Calculated properties

formula	case	method	remark	lower bound for the imaginary normal-mode frequency of the first-order saddle point [cm^-1]
amorphous HfO2 with 6.7 OH per nm², carrying the product of O-H* + Ru(cymene)(chd) → O-Ru(cymene)(chd·H)*	reaction Ru(cymene)(chd·H)* + H2 → RuH(cymene)(chd·H)* + H* (with that H on an atom that held the fragment), 1.19 nm² cell	r²SCAN+rVV10	one patch of a glass that a learned potential made	858